Calculated properties

Formula; Space group; System; Functional; Remark; Result
β-Ga2O3; C2/m; Zn on Ga's site, tetrahedral Ga site, charge -1, no free-carrier scattering, 1e20 defects/cm³; PBEsol (partly with r2SCAN force constants) + T-matrix and Boltzmann transport; the same calculation in r2SCAN missed its lab check on dopants that give free carriers; "average phonon-defect scattering rate at 1.5 THz due to the mass difference only 0.0019 ns⁻¹; average phonon-defect scattering rate at 2 THz due to the mass difference only 0.0081 ns⁻¹; average phonon-defect scattering rate at 3 THz due to the mass difference only 0.064 ns⁻¹; average phonon-defect scattering rate at 4 THz due to the mass difference only 0.35 ns⁻¹; average phonon-defect scattering rate at 6 THz due to the mass difference only 0.38 ns⁻¹"
MgO; -; cadmium substituting for magnesium, neutral, 1e20 defects/cm³; r2SCAN + T-matrix and Boltzmann transport; this method missed its lab check; "average phonon-defect scattering rate at 2 THz due to the mass difference only 1.8 ns⁻¹; average phonon-defect scattering rate at 3 THz due to the mass difference only 22 ns⁻¹; average phonon-defect scattering rate at 4 THz due to the mass difference only 300 ns⁻¹; average phonon-defect scattering rate at 6 THz due to the mass difference only 76 ns⁻¹; average phonon-defect scattering rate at 8 THz due to the mass difference only 30 ns⁻¹; average phonon-defect scattering rate at 12 THz due to the mass difference only 21 ns⁻¹"
4H-SiC; -; manganese substituting for carbon, 4H polytype, quasi-cubic (k) C site, charge +2, 3 unpaired electrons, Mn relaxed off the site, like an interstitial beside a vacancy, no free-carrier scattering, 1e20 defects/cm³; PBEsol (partly with r2SCAN force constants) + T-matrix and Boltzmann transport; "the same calculation in r2SCAN missed its lab check on dopants that give free carriers; leaves out scattering by the defect's spin or reorientation; from a small supercell, whose images affect the defect strongly"; "average phonon-defect scattering rate at 2 THz due to the mass difference only 0.21 ns⁻¹; average phonon-defect scattering rate at 3 THz due to the mass difference only 1.3 ns⁻¹; average phonon-defect scattering rate at 4 THz due to the mass difference only 5.5 ns⁻¹; average phonon-defect scattering rate at 6 THz due to the mass difference only 76 ns⁻¹; average phonon-defect scattering rate at 8 THz due to the mass difference only 92 ns⁻¹; average phonon-defect scattering rate at 12 THz due to the mass difference only 46 ns⁻¹"
GaSb; -; phosphorus substituting for gallium, neutral, 1e20 defects/cm³; HSE06 (partly with r2SCAN force constants) + T-matrix and Boltzmann transport; "the same calculation in r2SCAN missed its lab check; rough, as its electronic state depends on the k-points; the force constants are rough"; "average phonon-defect scattering rate at 0.5 THz due to the mass difference only 0.0050 ns⁻¹; average phonon-defect scattering rate at 1 THz due to the mass difference only 0.10 ns⁻¹; average phonon-defect scattering rate at 1.5 THz due to the mass difference only 1.3 ns⁻¹; average phonon-defect scattering rate at 2 THz due to the mass difference only 7.4 ns⁻¹; average phonon-defect scattering rate at 3 THz due to the mass difference only 4.5 ns⁻¹"